Calculated properties

Within HSE06 hybrid DFT, YSc2In3Se6 (C2/m) (remark: doubtful) is found to have a CBM effective mass of 0.95 mₑ.
Within DFT (PBEsol), CoNiAg4 (P4/mmm) is found to have a total magnetic moment per atom of 0.29 μ_B/atom.
Within TM, YSc2InN4 (Pmmm) is found to have a ΔE_f of -1.38 eV per atom.
Within optB88-vdW, RbLi5H4At2 (C222) is found to have a CBM effective mass of 0.78 mₑ.